HSE run on 4H-silicon carbide, Rh substitutional on Si (Rh_{Si}), 4H host, h site of the Si sublattice, 0 charge state, spin-1/2, near-Cs symmetry finished: net spin magnetization summed over all C sites = 0.42 electrons, net spin magnetization summed over all Rh sites = 0.42 electrons, net spin magnetization summed over all Si sites = 0.16 electrons